First-principles data

formula	space group	case	theory	remark	result
ZnGaInO4	P2/m	defect pair of Mg at the Zn position and a vacant Zn site, Ga and Zn ordered in rows, charge -1, spin 1/2, about C1 symmetry, nucleus: Zn with 4 O at 1.97 to 1.99 Å, 1.99 Å from the atom with the most spin	HSE06	this charge is never the stable one; the isotropic part lacks core polarization	⁶⁷Zn principal hyperfine coupling constant (smallest in magnitude) -14.3 MHz; ⁶⁷Zn principal hyperfine coupling constant (intermediate in magnitude) -14.7 MHz; ⁶⁷Zn principal hyperfine coupling constant (largest in magnitude) -17.9 MHz
rhombohedral YOF	R-3m	As at the Y position, μi = μi(pure element) for every species	r2SCAN with HSE06 band edges	not checked against measurements	formation energy (EF = Eg/2) 7.89 eV; equilibrium charge state for a mid-gap Fermi level 0.00 e
SiC_ad → Cad + Si_ad on the (10-15) surface of Ru	-	-	rev-vdW-DF2	-	stretched C-Si bond length in the TS geometry (bond breaking) 2.56 angstrom; absolute value of the transition-state imaginary frequency, frozen slab 83 cm^-1; transition-state net Bader charge of the adsorbate -0.14 e; zero-point vibrational energy correction to the forward reaction barrier -0.01 eV
boron-doped wurtzite AlN (4.17% of cation sites)	-	no applied stress, one SQS realization with cell contents Al46B2N48	PBEsol	-	vL along c at constant D 10.92 km/s
amorphous SiO2 with 4.1 OH/nm²	-	band of the twist of CH2 bonded to two C (one mode per cell) at the reacting site after the step O-H* + Si(nPr)Cl3 → O-Si(nPr)Cl2* + HCl, 1.5 nm² supercell	r2SCAN+rVV10	such values missed their lab check in r2SCAN+rVV10; one small patch, and a learned potential made the glass; the product may have lower forms	harmonic frequency 1328 cm^-1; harmonic frequency with H replaced by D 973 cm^-1
4H-SiC	-	defect pair of Cl at the C position and a Si-on-C antisite, 4H polytype, charge +1, Cs symmetry, local vibrational mode: the 2nd highest of 3, in a phonon gap	r2SCAN	the structure may be metastable in r2SCAN	fraction of the mode's kinetic energy localized on the defect's Si atom 0.44; fraction of the mode's kinetic energy on one Si atom 2.14 Å from the defect Si (larger fraction of 2 such atoms) 0.21; mode KE fraction on a Si neighbor at 2.14 Å from the defect Si (lower value of 2 such neighbors) 0.15; angle of the mode eigenvector to the crystallographic c axis at the defect's silicon atom 86 deg
aqueous-phase scission of the Si-C linkage by HF in the Si(OSiH3)(OH)2-CH3 cluster representing a low-κ SiCOH dielectric	-	associative pathway, 3 additional explicit waters, etchant concentration 1 mol/L	ωB97M-V/SMD//B3LYP-D4	this method missed its lab check	in vacuo electronic energy contribution to the free energy of activation at 25 °C 111.8 kJ/mol; continuum solvation component of the Gibbs free energy barrier at 25 °C -5.0 kJ/mol; zero-point energy contribution to the Gibbs free energy of activation at 25 °C 3.1 kJ/mol; thermal contribution to the activation enthalpy (excluding zero-point energy) at 25 °C -1.0 kJ/mol; −TΔS‡ at 25 °C 53.6 kJ/mol
conversion of surface-bound cyclo[CH(O)CHCH2CH2CHCH] to cyclo[CH(O)CHCH2CHCHCH] by O adatoms, with OH* as co-product, on Ir(111)	-	-	r2SCAN+rVV10//rev-vdW-DF2	the same calculation in rev-vdW-DF2 missed its lab check; a lower path, on which other bonds change too, may exist	Ea relative to separately adsorbed reactants 1.33 eV
H-covered Si(001)-2×1	-	reaction Si3H8(g) + H* → Si2H5* + SiH4(g) (exchange with a surface group; the molecule's Si atom gives one of its own H atoms to the leaving group, and takes the surface's) at a surface Si atom, 2.36 nm² cell	transition-state theory on ωB97M-V//r2SCAN+rVV10	not checked against measurements	log rate (base 10, s⁻¹ per free site) with the gas at 1 Torr as the initial state, at 400 °C -7.2; log rate (base 10, s⁻¹ per free site) with the gas at 1 Torr as the initial state, at 600 °C -5.2; log rate (base 10, s⁻¹ per free site) with the gas at 1 Torr as the initial state, at 800 °C -3.9; log rate (base 10, s⁻¹ per free site) with the gas at 1 Torr as the initial state, at 1000 °C -3.0; log10 k (s⁻¹) for barrier crossing from the adsorbed state, 400 °C 0.5; log10 k (s⁻¹) for barrier crossing from the adsorbed state, 600 °C 3.3
Mo	Im-3m	(112) coherent twin boundary, compressed by 3% perpendicular to the plane, with the work term for that constant stress included	RPBE on r2SCAN geometries	not checked against measurements	planar fault energy 648 mJ/m²
formation of neutral [VO(O2)(OH)(H2O)2] plus H2O and H⁺ from the [VO(O2)(H2O)4]⁺ cation in water	-	ligand, in any protonation state: peroxide	r2SCAN-D4/SMD//B3LYP-D4 with 12 explicit outer waters	the same calculation in ωB97M-V/SMD missed its lab check; the method's mean absolute error on like measurements is 2.6 log units	pK_a at 25 °C 0.7
amorphous Al2O3 with 7.2 OH per nm²	-	reaction O-H* + Mo(NMe2)4 → O-Mo(NMe2)3* + HNMe2 (Mo(NMe2)4 = tetrakis(dimethylamido)molybdenum) at a full inhibitor layer of bis(dimethylamino)dimethylsilane (bound by SiMe2(NMe2)2 + H* → SiC4H12N* + C2H7N; 1.8 per nm²), less one molecule per cell,, 1.11 nm² cell, gas at 10 Pa	transition-state theory on HSE06-D3(BJ)//r2SCAN+rVV10	not checked against measurements; its electronic state is in doubt; one patch of a glass that a learned potential made; the slab has a lower form; with estimated vibrations	Ea for desorption of the gaseous product (Arrhenius, 250 °C) 0.90 eV; decadic logarithm of the rate constant for release of the gaseous product from the surface in s⁻¹ at 250 °C 10.1
amorphous Ta2O5 with 4.7 OH/nm²	-	reaction C5H7O2* + H2O → Hacac + OH* at a full inhibitor layer of acetylacetone (enol) (bound by Hacac + OH* → C5H7O2* + H2O; 3.1 per nm²), 1.27 nm² surface unit cell	ωB97M-V//r2SCAN+rVV10	r2SCAN+rVV10 missed its lab check on layers' densities and losses; one patch of a glass that a learned potential made; the slab has a lower form; the top comes before the co-reactant splits	activation barrier from the adsorbed state 0.52 eV; apparent barrier (transition state vs. separated reactants) 0.00 eV
β-Si3N4	P63/m	N on Si's site, net spin 1 μB at charge +2 and 0 μB at charge +1	HISS	a lower electronic state was found; other motions may carry the capture; one vibration describes it poorly; from an extrapolated curve; such barriers missed their lab check, and real ones can be far lower	activation barrier for capture of an electron at charge +2, Marcus model 1.76 eV
hydrogen interstitial near the heterointerface of an amorphous SiO2 film on amorphous InGaZnO4	-	z = 5.7 Å into a-SiO2 (z = 0 at interface 1), nearest bonded atoms 1 O at q = +1 and 1 Si at q = -1, εF = ε_VBM of a-InGaZnO4, μ set by molecular H2	HSE06	one site in one model; not checked against measurements	formation energy, charge state 0 2.28 eV
self-trapped holes (a peroxide at charge +2) in amorphous Ga-Zn oxide (Ga:Zn = 2:1)	-	on atoms within a few Å of an O site at the top of the valence band, originally bonded to Ga at 1.82 Å, Zn at 1.90 Å, Zn at 1.94 Å	r2SCAN	a learned potential made the glass; not checked against measurements, and a related check on crystals missed; a single hole may be bound too weakly; one site in one model; a lower form of another sort isn't counted	trap depth Ec − Et (+/2+) 1.63 eV; trap level Et − Ev (+/2+) 0.41 eV
C	Fd-3m	In on C's site, in its lowest form at each charge	HSE06	-	change in defect formation energy at -1.5% volumetric strain under hydrostatic deformation, charge state 0 710 meV; change in defect formation energy at +1.5% volumetric strain under hydrostatic deformation, charge state 0 -694 meV; E_f(ε) − E_f(0) for charge state q = 0, biaxial strain ε = -2% in the (001) plane, most favorable orientation 1594 meV; E_f(ε) − E_f(0) for charge state q = 0, biaxial strain ε = +2% in the (001) plane, most favorable orientation -1709 meV; strain-induced shift in formation energy for the lowest-energy defect orientation, uniaxial stress along [110], -1% strain, q = 0 349 meV; strain-induced shift in formation energy for the lowest-energy defect orientation, uniaxial stress along [110], +1% strain, q = 0 -445 meV
YMoC2	Pnma	axes b < a < c	r2SCAN	-	length of lattice vector a 5.702 angstrom; b 3.396 angstrom; c 10.756 angstrom
ZnO	-	defect pair of Ga at the Zn position and a vacant Zn site, charge -1, atom: O with 3 Zn at 1.88 to 1.89 Å, 2.1 Å from the defect	HSE06 ΔSCF on r2SCAN geometries	such values missed their lab check	O 1s core-level binding energy shift from the defect-free crystal -1.53 eV
gaseous CF2ICF2I⁺	-	doublet, rearranged, cation of: tetrafluoro-1,2-diiodoethane	ωB97X-D3(BJ)	-	smallest C–I separation 2.182 angstrom; smallest C–F separation 1.319 angstrom; C–C separation 1.562 angstrom
amorphous InGaZnO_x (In/Ga/Zn molar ratio 1/1/4)	-	In atom (bonded to 5 O; 2.91 Å from the defect) at interstitial H (charge -1; as H on metal; nearest metals Zn at 1.7 Å, In at 1.9 Å, Zn at 2.5 Å, In at 2.9 Å and Zn at 3.2 Å)	HSE06 on r2SCAN geometries	such values missed their lab check, which had only other elements; a learned potential made the glass; usually not the lowest form at this charge	quadrupole coupling constant C_Q of ¹¹⁵In 107 MHz
gaseous TaH2F2	-	name: difluorodihydridotantalum	ωB97M-V without VV10//ωB97X-D3(BJ)	not checked against measurements	mean electronic polarisability at zero frequency 6.43 Å³
CH2CCHC adsorbed on the Rh(111) surface	-	-	RPBE//rev-vdW-DF2	the same calculation in rev-vdW-DF2 missed its lab check	formation energy w.r.t. CH4(g) + H2(g) 5.35 eV
the product complex of the gas-phase reaction Zr(N(CH3)2)4 + cyclo[NHSiH2NHSiH2] → Zr(cyclo[NSiH2NHSiH2])(N(CH3)2)3 + HN(CH3)2	-	singlet; second reactant: a molecular model of a silazane ring of two Si; surface modeled: silicon nitride	ωB97X-D3(BJ)	a structure keeps a stray imaginary mode	entropy with respect to the infinitely separated reactants (298 K, 1 bar) -206.9 J/(mol K)
gas-phase dissociative ionization e⁻ + Cl2 → Cl⁺ + Cl + 2 e⁻	-	parent molecule: chlorine	B2GP-PLYP-D3(BJ)//ωB97X-D3(BJ)	this method's mean absolute error is over its lab check's limit	thermochemical threshold at 0 K 15.16 eV
face-centered tetragonal In	-	geometry optimized at the r²SCAN level	r2SCAN + SOC	-	a-axis ρ₀λ figure of merit in the constant-mean-free-path approximation 7.66 ×10⁻¹⁶ Ω m²; ρ₀λ product along c (constant mean free path approximation) 7.18 ×10⁻¹⁶ Ω m²; ρ·λ (constant-MFP model, with ρ taken as 3/Tr σ) 7.49 ×10⁻¹⁶ Ω m²
splitting of Ti(HCl)(NH)Cl2* into Ti(NH)Cl2* + HCl* on the mixed nitrogen/titanium-terminated TiN(100) surface	-	-	rev-vdW-DF2	this method missed its lab check; freeing the products takes more than this barrier; a reactant or product has no intact minimum	energy barrier for the surface reaction from the adsorbed initial state 0.12 eV
aqueous conversion of [Ti(C2H3O3)(OH)3(H2O)] (distorted octahedral, singlet, ligand bound by 1 alcohol OH and 1 carboxyl O, protonated at coordinated alcohol O) to [Ti(C2H2O3)(OH)2(H2O)2] (octahedral, singlet, ligand bound by 1 alcohol O and 1 carboxyl O)	-	balanced by liquid water; ligand, in any protonation state: glycolate	ωB97M-V/SMD//B3LYP-D4 with no outer waters	not checked against measurements	ΔG⦵ at 25 °C -5.3 kJ/mol
free pair of neutral boron and zirconium atoms	-	energies in the center-of-mass system, classical scattering by the repulsive branch of the lowest state identified	scalar-relativistic r2SCAN	not checked against measurements	momentum transfer cross-section σmt at a collision energy of 100 eV 2.39 Å²; momentum transfer cross-section σmt at a collision energy of 300 eV 1.34 Å²; momentum transfer cross-section σmt at a collision energy of 1000 eV 0.601 Å²; momentum transfer cross-section σmt at a collision energy of 3000 eV 0.252 Å²
Ge	Fd-3m	equitriaxial tensile stress state	r2SCAN	-	volumetric strain at 0.8% mean normal strain 2.4 %; volumetric strain at 2% mean normal strain 6.1 %; volumetric strain at 4% mean normal strain 12.5 %; volumetric strain at 6% mean normal strain 19.1 %; volumetric strain at 8% mean normal strain 26.0 %; volumetric strain at 10% mean normal strain 33.1 %
the gas-phase reaction TeClBr → TeCl + Br	-	-	PBE0-D3(BJ)	-	Te-L bond length in the reactant (L = leaving ligand, bound through Br) 2.470 angstrom; total Wiberg-Mayer bond index to the leaving ligand 0.96; relaxed bond stiffness (inverse compliance) of the bond being cleaved 204 N/m; Bader charge of the leaving ligand in the reactant -0.34 e; electronic dissociation energy to frozen fragments 246 kJ/mol
gaseous NOI	-	name: iodooxonitrogen	binary-encounter-Bethe (BEB) theory on Hartree-Fock orbitals with an ωB97M-V threshold	not checked against measurements	electron-impact total ionization cross section (TICS) at 70 eV 8.01 Å²; electron-impact total ionization cross section (TICS) at 100 eV 7.62 Å²; electron-impact total ionization cross section (TICS) at 200 eV 5.91 Å²; electron-impact total ionization cross section (TICS) at 500 eV 3.42 Å²; electron-impact total ionization cross section (TICS) at 1000 eV 2.07 Å²